When PdSe2O7 [I4/m, no. 87] is calculated with vdW-DF-cx, the formation energy per atom is -0.42 eV per atom.
We ran DFT (r2SCAN) on RbKO [R-3m, no. 166] and found that its formation energy per atom is -1.10 eV per atom.
When AuGeN [P63cm, no. 185] is calculated with DFT (r2SCAN), the formation energy per atom is 0.09 eV per atom.
We ran DFT (r2SCAN) on TiTaMn2 [Fm-3m, no. 225] and found that its formation energy per atom is -0.13 eV per atom.
We ran r2SCANh on LiFeSe2 [P3m1] and found that its formation energy per atom is -0.76 eV per atom.
When Sr8YV3O16 [I4/m] is calculated with r2SCAN+U, the formation energy per atom is -3.07 eV per atom.
We ran DFT (r2SCAN) on MnGaSi [P4/mmm, no. 123] (spin-paired calculation) and found that its formation energy per atom is -0.04 eV per atom.
When NaSnSiN3 [Cc, no. 9] (spin-paired calculation) is calculated with r2SCAN+rVV10, the formation energy per atom is -0.66 eV per atom.